{"formula": "La3Ag4P4O2", "sg": "I4/mmm, #139", "xc": "r2SCAN meta-GGA", "smallest phosphorus–phosphorus separation d_min [angstrom]": 2.19, "distance between the nearest lanthanum and oxygen atoms [angstrom]": 2.39, "distance between the nearest silver and phosphorus atoms [angstrom]": 2.53, "distance between the nearest lanthanum and phosphorus atoms [angstrom]": 3.14}
{"formula": "Cs2Li2BaBr6", "sg": "C2/m, #12", "xc": "r2SCAN+rVV10", "occupation n_5p per Cs atom": 6.0, "VBM-referenced center of mass of the occupied Cs 5p partial DOS [eV]": -6.41, "occupation n_5p per Ba atom": 6.0, "VBM-referenced center of mass of the occupied Ba 5p partial DOS [eV]": -10.86, "occupation n_4p per Br atom": 5.8, "VBM-referenced center of mass of the occupied Br 4p partial DOS [eV]": -0.77}